DFT results

## 2H-WS₂ (P6₃/mmc, no. 194), vacancy–H defect pair (V_W–Hᵢ), 2H polytype, at the measured lattice, charge -1, Cs symmetry, local vibrational mode: the highest of 3, mainly a stretch of S-H
r2SCAN results
remark: the ground state's spin is unsure
anharmonic fundamental wavenumber (along this mode alone): 2444 cm-1
anharmonic first-overtone wavenumber: 4764 cm-1
anharmonic fundamental wavenumber (with D in place of H): 1779 cm-1
anharmonic H/D wavenumber ratio: 1.374
anharmonic change of the wavenumber (from the harmonic one): -4.8 %

## monoclinic ZrO₂ (P2₁/c, no. 14), Nb–H defect pair (Nb_Zr–Hᵢ), charge +1, C1 symmetry, local vibrational mode: the highest of 2, mainly a stretch of O-H
r2SCAN results
remark: the neighbours' giving way would lower it by roughly 1%
anharmonic fundamental wavenumber (along this mode alone): 3270 cm-1
anharmonic first-overtone wavenumber: 6315 cm-1
anharmonic fundamental wavenumber (with D in place of H): 2422 cm-1
anharmonic H/D wavenumber ratio: 1.351
anharmonic change of the wavenumber (from the harmonic one): -6.0 %